Computed values

According to PET-OMAD-S (machine-learned potential), a neutral vacancy on the Te sublattice (site 4 of 4) in ordered W₀.₅Mo₀.₅Te₂ in P2₁/m (24-atom cell, from the pure elements) (remark: doubtful: it includes the strain energy of another functional's geometry) has a defect formation energy of 2.02 eV.
According to PET-MAD-S 1.6 (machine-learned potential), neutral antisite Th on the Pt sublattice in ThPt₂ in Fd3̄m (24-atom cell, Pt-rich) has a defect formation energy of 6.23 eV.
At the DFT-LDA level, a free-standing 2D crystal of ZrMoS₄ in Pmmn (1 layer) shows a density of states within about 0.2 eV of the Fermi level of 0.604 states/eV per atom.
In the lab, GaP (F-43m) shows a surface energy of 2.6 J/m² (single crystal, (100) face, indentation bend fracture). According to DFT (PBEsol), the (101̄0) facet of wurtzite GaP in P6₃mc (13.2 Å film) (remark: doubtful: it includes the strain energy of another functional's geometry) has a surface energy of 0.76 J/m2.
According to DFT (PBEsol), the (100) surface of KCdSb in P4/nmm (4.8 Å film) has an electron affinity of 2.40 eV.
At the DFT (PBE) level, HfNbN₂ in P6̄m2 shows a density of states within about 0.4 eV of the Fermi level of 0.347 states/eV per atom.
According to optB88-vdW, P substituting for S (next to 3 Hf) in Hf3ZrS4Se4 in P3m1 (1 in 12) has a theoretical widest gap near the Fermi level of 0.462 eV and a theoretical gap between filled and empty levels of 0.000 eV.
According to r2SCAN+D3(BJ), WMo₂VS₈ in Pmm2 has a lattice constant a of 3.170 Å, a lattice constant b of 12.14 Å and a lattice constant c of 5.499 Å.
Experimentally, TiO2 (anatase, I41/amd) has an ionisation energy of 7.3 eV (valence band maximum relative to vacuum). According to RPBE+U, the (010) facet of TiO₂ in Pnma (5.5 Å film) has an ionization energy of 7.68 eV.
According to r2SCAN meta-GGA, a substitutional B impurity at the C site in TiNbC₂ in R3̄m (7.14% B) has a lattice constant a of 3.129 Å, a lattice constant c of 15.28 Å, a mean distance from the doped site to its 6 nearest neighbours of 2.238 Å and a change in volume per atom of 0.678 %.
According to WC, the (110) facet of B2 NiAl in Pm3̄m (16.4 Å film) has a density of states within about 0.2 eV of the Fermi level of 0.495 states/eV per atom.
According to DFT-LDA, Ga₄TeSeS₂ in Pm (remark: doubtful: it relaxed to a cell whose proportions differ from the given one's by over 8%) has a bulk modulus of 28 GPa.
According to PBE+D3(BJ), a substitutional As impurity at the Se site (site 5 of 7) in ordered SnS₀.₂₅Se₁.₇₅ in P3m1 (1 in 21) has a lattice constant a of 3.848 Å, a lattice constant c of 23.07 Å, a mean distance from the doped site to its 3 nearest neighbours of 2.710 Å and a change in volume per atom of -1.998 %.
At the DFT (PBE) level, Bi substituting for Pt in a sheet of PtTe2 (1 in 12) shows a net spin moment of the cell of 0.969 μB and a largest spin moment on one atom of 0.056 μB.
At the PET-MAD-S 1.6 (machine-learned potential) level, Zn₃STe₂ in C222 shows an energy of formation of -0.69 eV/atom.
According to DFT (PBE), the (010) facet of ordered In₀.₆Ga₀.₄As in Cm (8.5 Å film) has a mean distance to the nearest neighbour of 2.552 Å, a distance between the film's outermost nuclei of 7.134 Å and a shortest distance between two atoms of 2.460 Å.
According to DFT-LDA, a thin (0001)-oriented layer of La (about 12 Å thick) has a work function of 3.48 eV.
According to HSE06 hybrid DFT, ordered ZnS₀.₅Se₀.₅ in R3m has a theoretical smallest direct gap of 2.710 eV.
In experiments on InGaO3 (β-Ga2O3 type, C2/m), the band gap is 3.3 eV (approximate). According to GW (G0W0 from PBEsol), InGaO3 in R3c has a theoretical band gap of 3.13 eV.
At the PBE+D3(BJ) level, a free-standing 2D crystal of WSSe in P3̄m1 (1 layer) (remark: doubtful) shows a mean electron mass of 0.69 m_e.
According to DFT (PBEsol), the (0001) facet of D019 Ti₃Sn (9.4 Å film) has a mean distance to the nearest neighbour of 2.777 Å, a distance between the film's outermost nuclei of 7.597 Å and a shortest distance between two atoms of 2.738 Å.
According to DFT-LDA, a substitutional Fe impurity at the Ni site in MnP-type NiGe (25% Fe) has a density of states within about 0.4 eV of the Fermi level of 0.393 states/eV per atom, a spin polarisation near the Fermi level of -15.01 %, a net spin moment of the cell of 0.829 μB and a largest spin moment on one atom of 1.010 μB.
At the DFT (PBEsol) level, neutral antisite Y on the Mg sublattice (site 2 of 2) in C14 Mg₂Y (36-atom cell) shows a density of states within about 0.4 eV of the Fermi level of 1.114 states/eV per atom.
At the HSE06 hybrid DFT level, a thin (101̄0)-oriented layer of AlAs (about 14 Å thick, with Sb for the outermost As) shows an ionization energy of 4.81 eV.